## alpha-quartz SiO2 (P3_221), Pd-for-Si substitution, total spin moment of 2 μB in the 0 charge state and 1 μB in the -1 charge state, with a metastable structure in the -1 charge state
r²SCAN results
remark: the spin is unsure; a lower state was found; this method missed its lab check
(-1/0) CTL above the VBM: 2.38 eV
(-1/0) CTL below the CBM: 4.23 eV

## a-InGaZnO4 at a low density of 5.24 g/cm³, Ga atom (bonded to 4 O; 3.94 Å from the defect) at interstitial H (charge -1; as H on metal; nearest metals Ga at 1.5 Å, Ga at 2.8 Å, Zn at 3.0 Å, Ga at 3.1 Å and Zn at 3.7 Å)
LAK on r2SCAN geometries results
remark: such values missed their lab check; a learned potential made the glass; usually not the lowest form at this charge
⁷¹Ga C_Q: 14.5 MHz

## substrate-free HfO2 film 8 cation layers thick, cut parallel to the (110) plane of the monoclinic P21/c crystal, clean film held at -1.5% biaxial lattice strain
one-shot HSE06 on r2SCAN+rVV10 orbitals and geometries results
remark: not checked against measurements; the k-mesh can miss a band edge
VBM depth below the mean vacuum level of the two faces: 6.77 eV
mean of the top- and bottom-surface EAs: 1.48 eV
theoretical electronic band gap (counting any surface states): 5.29 eV

## Mo2 cluster on H-terminated Si(110) (one H per top Si atom), best structure found, including reacted configurations
rev-vdW-DF2 results
remark: the same calculation in r2SCAN+rVV10 missed its lab check; it reacts with the surface, and a lower structure may well be missing
binding energy per atom relative to isolated adatoms (positive = bound): 0.41 eV
formation energy per atom with respect to bulk metal: 2.66 eV
E_b = (E_slab + n E_atom − E_cluster/slab)/n: 4.10 eV

## clean W(110), MoCl5 adsorbed on a full inhibitor layer of trichloro(propyl)silane (bound by Si(nPr)Cl3 → SiC3H7* + 3 Cl*; 1.3 per nm²), 1.48 nm² surface unit cell
rev-vdW-DF2//r2SCAN+rVV10 results
remark: not checked against measurements; the inhibitors move aside, over an unknown barrier
ΔE_ads for the molecularly adsorbed state (negative = stable): -2.87 eV

## Si(001)-(2×1):H with one Ge atom immediately below the reaction site, which is itself not part of the H coverage, reaction Cl* + H* → HCl(g) (recombinative desorption) at neighbouring atoms of two dimers in one row (Si-Cl and Si-H), surface cell area 2.36 nm²
transition-state theory on rev-vdW-DF2//r2SCAN+rVV10 results
remark: r2SCAN+rVV10 missed its lab check on barriers; the products lie above the transition state
log10 of the rate constant in s⁻¹ at 400 °C: -6.4
log10 of the rate constant in s⁻¹ at 600 °C: -1.7
log10 of the rate constant in s⁻¹ at 800 °C: 1.2
log10 of the rate constant in s⁻¹ at 1000 °C: 3.2

## clean Mo(110), Cl atom (bonded to 3 Mo of the surface; one of 2 alike) of reacted TaCl5 (split into Cl3Ta (on Mo) and 2 × Cl (on Mo)), 0.89 nm⁻² coverage
RPBE ΔSCF on r2SCAN+rVV10 geometries results
remark: not checked against measurements; other products may be lower
Cl 2p3/2 core-electron binding energy (CEBE) shift, with the work function of the surface without adsorbate added, vs. the mean CEBE of the inequivalent Cl atoms attached to Ta in an isolated TaCl5 molecule: -1.95 eV

## elementary step cyclo[C(CHC)CHCHCHCHCH]* → cyclo[C(CHC)CHCCHCHCH]* + H* on the Ru(10-11) surface
optB88-vdW//rev-vdW-DF2 results
remark: not checked against measurements
ΔE_rxn (species adsorbed separately): 0.36 eV

## vacant O site near the boundary between non-crystalline Al2O3 and non-crystalline InGa3Zn2O8, a-InGa3Zn2O8 side, 6.3 Å from interface 1, local coordination 1 Ga + 2 In + 1 Zn
r²SCAN results
remark: one site in one model; one charge is only metastable; the glass itself may hold the carrier; a lower structure may be missing; the same calculation in HSE06 missed its lab check
+2/0 trap level above the valence band edge of amorphous InGa3Zn2O8: 2.19 eV

## reaction cyclo[CH(Si)CHCHCHCH]* → (Cp)* + Si* on Si-terminated MnP-type RhSi(011) (axes b < a < c)
harmonic transition-state theory on RPBE//rev-vdW-DF2 results
log10 of the forward rate coefficient in s⁻¹ at 200 °C: 9.4
log10 of the forward rate coefficient in s⁻¹ at 300 °C: 10.1
log10 of the forward rate coefficient in s⁻¹ at 400 °C: 10.6
log10 of the site-normalized backward rate constant in s⁻¹ at unit coverages, 300 °C: 7.2